First-principles data

Ti3TaGe2C2 [P3m1]
functional: r²SCAN
bulk resistivity times mean free path along the axis where the product is largest: 20.5 ×10⁻¹⁶ Ω m²

LaCrOS2 [Pnma]
functional: r²SCAN
modulus of elasticity in shear: 52.5 GPa
E: 134 GPa
Poisson's coefficient ν: 0.27
ρ: 5.09 g/cc
modulus of hydrostatic compression: 97.1 GPa
universal anisotropy index (5G_V/GR + KV/KR − 6): 0.19

Cs2K4Be2O5 [C2/m]
functional: r²SCAN
convex hull distance ΔE_hull: 0.0 meV per atom
cohesive energy per atom: 3.86 eV per atom
ρ: 3.62 g/cc

YFeB4 [Pbam]
functional: r²SCAN
average Bader volume of Y: 12.3 Å^3
average Bader volume of Fe: 9.9 Å^3
average Bader volume of B: 8.8 Å^3

MgRh5In4 [P4/mmm]
functional: r²SCAN
K0: 161 GPa

Rb2TcBr5Cl [I4mm]
functional: r2SCAN+rVV10
main component Vzz of the EFG tensor at Rb: 0.40 ×10²¹ V/m²
asymmetry parameter η of the Rb EFG tensor: 0.11
Rb NQCC (absolute value): 1.31 MHz
position of the highest-frequency peak in the rubidium NQR spectrum: 0.655 MHz
main component Vzz of the EFG tensor at Tc: -1.58 ×10²¹ V/m²
asymmetry parameter η of the Tc EFG tensor: 0.01

Fr2TeS2 [Cmc21]
functional: r2SCAN+rVV10
⟨q_Bader⟩(Fr): 0.79 e
⟨q_Bader⟩(Te): 0.36 e
⟨q_Bader⟩(S): -0.97 e

Na2YbMoO4(PO4) [Ibca]
functional: r²SCAN
mean atomic volume: 14.1 Å³ per atom

AgHP2O6 [C2/c]
functional: r2SCAN with spin–orbit coupling
band gap Eg including spin-orbit coupling (r2SCAN): 2.74 eV

ZrAuIn2 [P4/mmm]
functional: r²SCAN
interband contribution to ε2 at 3 eV: 17
interband contribution to ε2 at 5 eV: 11

CaTe2F10 [C2/c]
functional: r2SCAN+rVV10 shifted to the HSE06 gap
long-wavelength index of refraction: 1.63
ε∞: 2.66
index of refraction at 589 nm: 1.65
long-wavelength birefringence: 0.057
refractive-index anisotropy at 589 nm: 0.061
Abbe number (νd): 49

TlAcSnCl6 [P42nm]
functional: r2SCAN+rVV10
occupation n_6s per Tl atom: 2.0
centroid of the occupied Tl 6s PDOS (E_VBM = 0): -3.23 eV
occupation n_6p per Tl atom: 0.7
occupation n_6d per Ac atom: 1.5
occupation n_5f per Ac atom: 0.4
centroid of the occupied Ac 5f PDOS (E_VBM = 0): -2.27 eV

Ag4AuIn [C2/m]
functional: r²SCAN
volume-normalised absorption cross-section of a small spherical particle in water over 400–700 nm: 24 μm²/μm³
volume-normalised absorption cross-section of a small spherical particle in water over 700–1350 nm: 1.4 μm²/μm³

Ba2Ir3O8 [C2/m]
functional: r2SCAN shifted to the HSE06 gap
n (λ = 589 nm, E at 14° to b): 2.16
n(589 nm) at 13° from the a axis: 2.06
RI at 589 nm (16° from the c axis): 2.74

Ti4In5Al2 [P2/m]
functional: r²SCAN
magnetic moment per atom: 0.00 μ_B/atom

Sc2Sn3 [Fdd2]
functional: r²SCAN
K0: 70 GPa

CaZrRuO6 [P-31c]
functional: r²SCAN
occupation n_4d per Zr atom: 1.7
EF-referenced center of mass of the occupied Zr 4d partial DOS: -3.70 eV
occupation n_4d per Ru atom: 5.4
EF-referenced center of mass of the occupied Ru 4d partial DOS: -4.89 eV
occupation n_2p per O atom: 4.9
EF-referenced center of mass of the occupied O 2p partial DOS: -2.79 eV

Tl3BiPu2Te6 [C2/m]
functional: r2SCAN+rVV10
unsigned on-site spin magnetic moment (Pu, w/ SOC): 4.79 Bohr magnetons

Sr2ZnSbO6 [I4/m]
functional: r²SCAN
interband contribution to ε2 at 0.5 eV: 7.5
interband contribution to ε2 at 0.75 eV: 6.6
interband contribution to ε2 at 1 eV: 3.4
interband contribution to ε2 at 1.25 eV: 2.2
interband contribution to ε2 at 1.5 eV: 1.6
interband contribution to ε2 at 2 eV: 0.50

CaZnAl [Pnma]
functional: r²SCAN
average Bader volume of Ca: 14.6 Å^3
average Bader volume of Zn: 27.4 Å^3
average Bader volume of Al: 22.2 Å^3

NbMn2Pt [P4/mmm]
functional: r²SCAN
bulk resistivity times mean free path along the axis where the product is largest: 19.6 ×10⁻¹⁶ Ω m²
spin polarisation of the current: -24 %

BaTeCl6 [C2/m]
functional: HSE
theoretical smallest direct gap: 2.80 eV
theoretical fundamental gap including spin–orbit effects: 2.41 eV
theoretical Eg^dir (with SOC): 2.41 eV

Sr2CuAsN [P21/m]
functional: r²SCAN
volume-normalised absorption cross-section of a small spherical particle in water over 400–700 nm: 15 μm²/μm³
volume-normalised absorption cross-section of a small spherical particle in water over 700–1350 nm: 5.4 μm²/μm³

ScNi9Sn2 [P4/mmm]
functional: r²SCAN
Sc 3d projected DOS at the Fermi level (states/eV per Sc atom): 0.13
Ni 3d projected DOS at the Fermi level (states/eV per Ni atom): 0.68
Sn 5s projected DOS at the Fermi level (states/eV per Sn atom): 0.034
Sn 5p projected DOS at the Fermi level (states/eV per Sn atom): 0.18